Calculated properties

[rev-vdW-DF2] reaction Al(C₂H₅)₃* → Al(C₂H₅)₂* + C₂H₅* on Al-terminated Al₃Ti(110) precovered with 5.0 C₂H₅ per nm², 1.4 nm² of surface per periodic cell (remark: this method missed its lab check on clean surfaces' barriers; the layer rearranges into a higher form than its reference, and a lower one may exist; further bonds break past the saddle): E_TS − E(gas-phase reactant) = 0.67 eV
[r2SCAN with half a core hole] non-crystalline In–Ga–Zn oxide with [In]:[Ga]:[Zn] = 2:3:1, O atom (neighbours Ga at 1.82 Å (which has 4 O), Ga at 1.86 Å (4 O), Zn at 1.91 Å (3 O); 3.62 Å from the defect) at an O vacancy (charge 0; the missing O was bonded to 2 Ga and 1 Zn; nearest metals Ga at 0.9 Å, Ga at 2.0 Å, Zn at 2.2 Å, Zn at 2.9 Å and Ga at 3.2 Å), broadened by 1 eV, energy scale aligned to the experimental peak of ZnO (remark: not checked against measurements; a learned potential made the glass; includes a lasting rearrangement of the glass): absorption cross-section at the only O K-edge peak = 1.33 Mb
[LAK on r2SCAN geometries] amorphous indium zinc oxide with an atomic In:Zn ratio of 2:1, O atom (bonded to 4 Zn; to 1 In and 3 Zn without the defect; 2.70 Å from the defect) at interstitial H (charge -1; as a hydroxyl; nearest metals Zn at 2.4 Å, Zn at 2.6 Å, In at 2.7 Å, In at 2.8 Å and In at 2.8 Å) (remark: such values missed their lab check; a learned potential made the glass; it may ionize in a larger cell; metals trap two of the electrons, and in HSE06 such forms are almost never as stable as charge +1): ¹⁷O NMR quadrupolar coupling parameter C_Q = -2.26 MHz
[PBEsol + harmonic transition-state theory on rescaled r2SCAN geometries and vibrations] MoP (P-6m2), C migration by the interstitial mechanism, in the fastest direction, within the (001) plane (remark: not checked against measurements; most of the impurity would be trapped at vacancies, so a measured diffusivity would be lower): log10 of the diffusion coefficient in m²/s at 100 °C = -23.4, log10 of the diffusion coefficient in m²/s at 400 °C = -15.9, log10 of the diffusion coefficient in m²/s at 800 °C = -12.4, activation energy for diffusion from the Arrhenius slope at 400 °C = 1.26 eV, log10 D_0 (D_0 in m²/s, T = 400 °C) = -6.4
[r2SCAN molecular dynamics] initially bare TiN(100), with N replaced by 3 F at 1.4 per nm², recoil ejection of Ti from the surface, Ti kicked along the outward surface normal with 9.235 eV, bonded by 4 Ti-N and 1 Ti-F bonds, 2.04 Å beneath the topmost atom, 0.71 nm² supercell, T = 0 K, single trajectory: normal kinetic energy of the Ti atom at 87.82 fs = 1.62 eV, normal kinetic energy of the Ti atom at 107.47 fs = 1.20 eV, normal kinetic energy of the Ti atom at 132.73 fs = 0.86 eV, normal kinetic energy of the Ti atom at 160.8 fs = 0.68 eV
[HSE06 ΔSCF on r2SCAN geometries] amorphous gallium zinc oxide with an atomic Ga:Zn ratio of 5:1, Zn atom (with a share of the trapped electrons; neighbours O at 1.93, 2.03 and 2.07 Å; nearest metal Ga at 2.48 Å; 1.55 Å from the defect) at an O vacancy holding one H (charge -1; as H on metal; the missing O was bonded to 2 Ga and 2 Zn; nearest metals Zn at 1.6 Å, Ga at 1.8 Å, Ga at 2.1 Å, Zn at 2.2 Å and Ga at 3.2 Å) (remark: not checked against measurements; a learned potential made the glass; metals trap two of the electrons; without the cell's charged background, about 0.2 eV higher per unit of positive charge): ΔBE(Zn 2p) relative to the Zn mean in the defect-free film = -0.53 eV
[r2SCAN] Al₃Hf (I4/mmm), free-standing 1.41 nm thick (112) film, Al3Ti-type (D0₂₂), 6 atomic layers, at 300 K, current direction [11̄0] (remark: not checked against measurements): Sharvin conductance per unit width = 6.32 G₀/nm, area-specific ballistic conductance G_bal/A = 0.348 ×10¹⁵ S/m², specific ballistic conductance (G/A) divided by its bulk value = 0.747, (σ/τ)/(σ/τ)_bulk at equal constant τ = 0.369
[HSE06] wurtzite AlN (P6₃mc), germanium–gallium defect pair (Ge_Al–Ga_Al), charge 0, spin 1/2, about Cs symmetry, nucleus: N with 3 Al at 1.86 to 1.89 Å and 1 Ge at 1.99 Å, 1.99 Å from the atom with the most spin (remark: this charge is never the stable one): isotropic hyperfine parameter A_iso of ¹⁴N = 72.0 MHz, ¹⁴N dipolar HFCC A_dip (A∥ = A_iso + 2A_dip) = 5.54 MHz, ¹⁴N nuclear quadrupole coupling constant = 1.42 MHz, EFG asymmetry parameter η = 0.27, atomic spin population (Voronoi partitioning) = 0.131 electrons, s-orbital spin population in the atom's PAW sphere = 0.023 electrons
[RPBE on r2SCAN geometries] Ti5Si3 (P63/mcm), La on Si's site, rich limits set by the pure elements or spontaneous vacancies, ignoring other compounds (remark: not checked against measurements): solution energy of La under Ti-rich conditions, relative to bulk La = 3.44 eV, solution energy of La under Si-rich conditions, relative to bulk La = 5.44 eV
[r2SCAN with HSE06 band edges] Ga₃AlP₄ (P4̄3m), magnesium-for-aluminum substitution, alloy with ordered site occupancies, growth conditions best suited to forming the defect, μ_Mg − μ_Mg(elemental) = -1.25 eV, μ_Al − μ_Al(elemental) = -1.31 eV (remark: not checked against measurements): formation energy (charge -1, Fermi level at VBM) = 1.70 eV, formation energy ΔE_f with the Fermi level at the center of the bandgap = 0.56 eV
[HISS] an O vacancy near the interface of SiO2 on GaN(1-100), 0.7 Å into the amorphous SiO2 from interface 1, at a site bonded to 1 Ga + 1 Si (remark: one site in one model; shallow levels aren't counted): stable charge state q at E_F = E_V (GaN) = 2 e, stable defect charge state at E_F = E_C of GaN = 0.00 e
[optB86b-vdW on r2SCAN geometries] ZrB₂ (P6/mmm), Liᵢ migration (remark: not checked against measurements; may not be converged with the cell's size): solution energy at the highest saddle point, relative to bulk Li = 6.68 eV
[r2SCAN+rVV10] fluorinated β-Ga2O3(010), with 11.6 F per nm², ligand transfer F* + CH3COCl → Cl* + CH3COF, which hands Cl to a top Ga atom (originally bonded to 3 F and 2 O), 1.37 nm² cell (remark: not checked against measurements; the surface is metastable, as it has a lower form): energy of the most stable bound state found, relative to the separated reactants = -1.63 eV
[ωB97X-D3(BJ) (ωB97X-V for some structures)] gas-phase reaction Ru(cymene) + Si(OH)4 → RuH(OSi(OH)3)(cymene), second reactant: a molecular model of a silanol, in a model with no Si-H; surface modeled: silica; cymene: p-cymene (remark: the new group bends back onto the metal, which a surface may not allow): zero-point vibrational energy contribution to the heat of reaction = 8.0 kJ mol⁻¹
[r2SCAN+rVV10] glassy Si₂N₂O, reaction Si-O + H2S → Si-SH + H-O of one molecule with one Si-O bond, pre-reactive complex, one typical scissile bond (1.64 Å), attack at Si bearing 1 O and 3 N, leaving-group O attached to 2 Si, angle at O of 114° (remark: a learned potential made the glass; other bonds change too): Bader effective charge of the Si being attacked = 3.15 e, QTAIM charge of the leaving O atom = -1.64 e, net atomic charge of the molecule's S from Bader analysis = -0.01 e, Bader effective charge of the H atom that undergoes transfer = 0.04 e
[r2SCAN+rVV10//rev-vdW-DF2] reaction HfCpNCl* → HfCpN* + Cl* on Hf/N-terminated HfN(100) (remark: this method puts whole depositions too far uphill): reaction energy E_rxn, non-interacting separate adsorbates = 0.28 eV
[r2SCAN+rVV10] hydroxylated monoclinic (1̄11) HfO₂ with surface densities of 2.3 × 10¹⁴ cm⁻² terminal OH, 2.3 × 10¹⁴ cm⁻² bridging OH and 2.3 × 10¹⁴ cm⁻² H₂O, F atom (bonded to 2 Hf of the surface; accepting an H bond from O) of reacted hexafluorobutadiene (split into F (on Hf) and C4F5 (on O)), surface coverage 0.76 nm⁻² (remark: other products may be lower): min. F-Hf bond length (to surface) = 2.10 Å, max. F-Hf bond length (adsorbate-substrate) = 2.26 Å, hydrogen-bond distance to the H of the donor O–H group = 1.84 Å, Δz above the uppermost heavy atom of the adsorbate-free surface = -1.1 Å
[HSE06] monoclinic ZrO₂, lanthanum–fluorine defect pair (La_Zr–F_O), charge +1, spin 1/2, on the O site with 3 Zr at a mean 2.09 Å, about C1 symmetry, nucleus: La with 6 O at 2.29 to 2.44 Å and 1 F at 2.32 Å, part of the defect, 2.36 Å from the atom with the most spin (remark: a lower, rearranged state exists): atomic spin population (Voronoi partitioning) = 0.024 electrons, s-orbital spin population in the atom's PAW sphere = 0.003 electrons, p-orbital spin population in the atom's PAW sphere = 0.015 electrons, d-orbital spin population in the atom's PAW sphere = 0.004 electrons, f-electron spin density integrated over the atomic PAW sphere = 0.003 electrons
[r2SCAN+rVV10//rev-vdW-DF2] Cl transfer to the surface (MoO₂Cl* → MoO₂* + Cl*) on the Si-terminated Mo₃Si(110) slab with a preadsorbed O layer of 8.9 atoms nm⁻², 1.35 nm² of surface per periodic cell (remark: the same calculation in rev-vdW-DF2 missed its lab check on clean surfaces' barriers; the surface itself rearranges; the layer rearranges into a higher form than its reference, and a lower one may exist; the layer has a lower arrangement that the search missed): activation energy (E_a) relative to the adsorbed reactant state = 0.98 eV
[RPBE//r2SCAN+rVV10] bulk solid ZrF₄ (C2/c), etch reaction ZrF4(s) + 2 Htfac(g) → ZrF2(tfac)2(g) + 2 HF(g) (tfac = trifluoroacetylacetonate) (remark: only r2SCAN+rVV10 has a lab check's verdict): energy change of the overall reaction per etched atom = 0.81 eV
[r2SCAN] N_O point defect close to the interface of amorphous HfO₂ on amorphous InGaZn₄O₇, 0.7 Å into the amorphous HfO2 from interface 2, at a site bonded to 3 Hf, Fermi level at the VBM of amorphous InGaZn4O7, against N2 molecules and O2 molecules (remark: one site in one model; includes a wider rearrangement of the stack; not converged with the cell's size; not checked against measurements): E^f (q = +2) = 2.77 eV
[RPBE on rescaled rev-vdW-DF2 geometries] δ-Ni₂Si(100) slab with one atom of its terminating Ni plane replaced by Nb, b < a < c setting (remark: the same calculation in rev-vdW-DF2 missed its lab check on pure metals; the clean slab may be magnetic): E_sub (Nb from Nb(s), Ni to FM Ni(s)) = 1.06 eV
[rev-vdW-DF2] a-SiO₂ terminated by OH at an areal density of 4.1 nm⁻², band of the torsion of OH bonded to Si (mixed with the motion of the slab's own bonds; skeletal bend at Si bonded to four O; one mode per cell) at the reacting site before the step O-H* + (O)2Hf(C5H5)(NMe2)* → (O)3Hf(C5H5)* + HNMe2 (earlier: HfCp(NMe2)3 binds at O-H and loses NMe2 as HNMe2, then the grafted group loses NMe2 as HNMe2 to another O-H), cell covering 1.5 square nanometres (remark: not checked against measurements; one small patch, and a learned potential made the glass; less sure, as it couples to atoms that were held): infrared band strength per cell for out-of-plane polarisation = 1.5 km/mol
[HISS] B1 MgO, nitrogen-for-oxygen substitution, total magnetic moment 1 μB for q = +2 and 2 μB for q = +1 (remark: one charge is never the lowest (negative U)): mass-weighted atomic displacement between the relaxed +2 and +1 charge states = 4.85 amu^½ Å, largest shift in atomic position between the relaxed +2 and +1 charge states = 0.78 Å
[binary-encounter-Bethe (BEB) theory on G0W0 levels//ωB97X-D3(BJ)] gaseous AlH(NHtBu), name: (tert-butylamido)hydridoaluminium (remark: not checked against measurements): σ_ion (total, electron impact, 50 eV) = 17.5 Å², σ_ion (total, electron impact, 70 eV) = 18.2 Å², σ_ion (total, electron impact, 100 eV) = 17.3 Å², σ_ion (total, electron impact, 200 eV) = 13.4 Å², σ_ion (total, electron impact, 500 eV) = 7.70 Å², σ_ion (total, electron impact, 1000 eV) = 4.63 Å²
[TASK] missing O atom near the interface of amorphous La₂O₃ with amorphous SiO₂, 2.4 Å deep in a-La₂O₃, measured from interface 1 (remark: one site in one model; the same calculation in HSE06 missed its lab check): E_t − E_v (+1/0), a-La₂O₃ = 3.76 eV
[ωB97X-D3(BJ)] reactant complex of the gas-phase protolysis WH2Cp2 + H2O2 → WH(OOH)Cp2 + H2, singlet spin state: H–H distance (bond formed in the reaction) = 1.79 Å, Mayer bond index for the H-H bond formed by the reaction = 0.05
[optB88-vdW//rev-vdW-DF2] reaction Ni(CH2CHCH)(Cp)* → Ni(Cp)* + CH2CHCH* on Al-terminated Ni2Al3(10-11) (remark: this method puts whole depositions too far uphill): reaction energy E_rxn, non-interacting separate adsorbates = -0.98 eV
[r2SCAN+rVV10 on rev-vdW-DF2 geometries] unmodified niobium (110), ordered monolayer of the carboxylic acid C11H5F17O2 (R-COOH → RCOO* + ½ H2, R = 1H,1H,2H,2H-perfluorodecyl), molecular coverage 2.61 nm⁻², 1 per periodic cell (remark: not checked against measurements): work function of the surface without the monolayer = 4.68 eV
[ωB97X-D3(BJ)] Cu(iPr-amd) + O → Cu(CH₃CH(CH₃)NC(CH₂)NCH(CH₃)CH₃) + OH in the gas phase, iPr-amd: N,N'-diisopropylacetamidinate: ΔS_r(T = 298 K, P = 1 bar) = 23.1 J/(mol K), zero-point vibrational energy contribution to the heat of reaction = -14.2 kJ mol⁻¹
[BEEF-vdW on rescaled rev-vdW-DF2 geometries] outward diffusion of F at the Mo(100) surface, the most weakly bound atom of an adsorbed layer of 10.1 F atoms/nm² (8 per cell), with the others left on the surface, from its most stable site up to 2.15 Å deep to that on the surface (remark: not checked against measurements; a lower route may have been missed; the saddle leads to a state with another adatom moved): effective barrier for the overall process, ZPE not included = 0.00 eV
[rev-vdW-DF2//r2SCAN+rVV10] a-TiO₂(001) (a = anatase), initially bare, with 7.0 O per nm² each replaced by 2 Br, reaction O(surface) + 2 HBr(g) → 2 Br(surface) + H2O(g), simulation cell with a 1.28 nm² cross-section parallel to the surface (remark: not checked against measurements; a rebuilt layer, which a real surface needn't reach; the starting surface has a lower form): mean reaction energy between zero coverage and this coverage = -0.83 eV, incremental reaction energy, averaged from 5.5 per nm² up to this coverage = 0.12 eV